ε-Cu₃Sn [Cmcm, No. 63] | DFT-r2SCAN | r.m.s. amplitude of vibration of copper parallel to the a axis at 298 K: 0.108 Å | root mean square displacement (RMSD) of Cu along the crystallographic b axis at 298 K: 0.111 Å | root mean square atomic displacement (Cu, ∥ c, 298 K): 0.091 Å | r.m.s. amplitude of vibration of tin parallel to the a axis at 298 K: 0.083 Å | root mean square displacement (RMSD) of Sn along the crystallographic b axis at 298 K: 0.087 Å | root mean square atomic displacement (Sn, ∥ c, 298 K): 0.088 Å
K₂La(NO₃)₅·2H₂O [Fdd2, No. 43] | DFT-r2SCAN | average vibrational frequency of the potassium atoms: 112 cm⁻¹ | average vibrational frequency of the lanthanum atoms: 130 cm⁻¹ | average vibrational frequency of the nitrogen atoms: 940 cm⁻¹ | average vibrational frequency of the hydrogen atoms: 1697 cm⁻¹ | average vibrational frequency of the oxygen atoms: 461 cm⁻¹
Al(TeO₃)F [P2₁/c, No. 14], temp. 300 K | DFT-r2SCAN | phonon thermal conductivity along the a axis: 8.6 W/m-K | b-direction phonon thermal conductivity kph: 9.2 W/m-K | lattice part of the thermal conductivity along c: 9.2 W/m-K
Sr₂CuZn₂P₃ [P6₃/mmc, No. 194] | DFT-r2SCAN | average vibrational frequency of the strontium atoms: 123 cm⁻¹ | average vibrational frequency of the copper atoms: 142 cm⁻¹ | average vibrational frequency of the zinc atoms: 133 cm⁻¹ | average vibrational frequency of the phosphorus atoms: 254 cm⁻¹